Simulation summary

With PBEsol, we obtain for Si: silicon with 2 N, 1 Si and 1 H added, in charge state +1, structure b41b3f a ΔE vs. initial structure of -1.42 eV.